gas-phase fragmentation of the RuF₂(NH₂)⁻ anion to RuF(NH₂)⁻ and atomic fluorine
functional: ωB97M-V//ωB97X-D3(BJ)
remark: not checked against measurements
reaction energy for dissociation at 0 K: 4.38 eV

gas-phase dissociation SnMeCl2⁺ → SnMeCl⁺ + Cl
functional: ωB97M-V//ωB97X-D3(BJ)
remark: not checked against measurements
reaction energy for dissociation at 0 K: 3.28 eV